{"compound": "Y2Cu4Pb5", "space_group": "I4/mmm, #139", "method": "r²SCAN", "volume [Å³/atom]": 22.7}
{"compound": "ScPt2Cu", "space_group": "P4/mmm, #123", "method": "GGA-PBEsol", "reflectance at 589 nm [%]": 61.72, "refractive index at 589 nm": 3.855, "extinction coefficient at 589 nm": 4.088, "refractive index at 193 nm": 1.139, "extinction coefficient at 193 nm": 1.984}
{"compound": "C5FeO5", "space_group": "C2/c, #15", "system": "at p = 4 GPa", "method": "optB86b-vdW", "mean electron mass [m_e]": 3.84}
{"compound": "NiAgAl3", "space_group": "Cm, #8", "system": "constrained to the NiAgIr3 lattice", "method": "r²SCAN", "density of states within about 0.2 eV of the Fermi level [states/eV per atom]": 0.365}